Calculated properties

| Formula | System | Method | Remark | ΔE_seg for the lowest-energy segregation site, bulk Cu interstitial reference (negative = attractive) [eV] |
|---|---|---|---|---|
| B at the coincidence interface of Cu(111) with Si-terminated 3C-SiC(111) | one solute atom per 0.72 nm², matched at 13:9 surface cells, rotated by 13.9°, SiC strained by -1.4% and -1.4% | RPBE | not checked against measurements; an idealized interface, with no sites tried inside the SiC | -0.86 |